Simulation summary

Formula & Space group & Functional & Energy of mixing from MgCd3Zn2S6 and MgCd3Zn2Te6 in the Cm structure [meV/atom] \\
\hline
MgCd3Zn2Te5S & Cm & HSE & 43.12 \\